Simulation summary

| Crystal | Symmetry | experiment | Functional | Result |
|---|---|---|---|---|
| rock-salt BaSe | Fm3̄m | electronic permittivity = 4.97 (rock-salt) | revPBE | high-frequency relative permittivity 5.06 |
| stannite Cu2ZnGeSe4 | I-42m | a = 5.606 Å (reported as stannite, Cu/Zn disorder likely, X-ray diffraction) | HSE | a-axis length 5.601 Å; lattice parameter c 11.276 Å |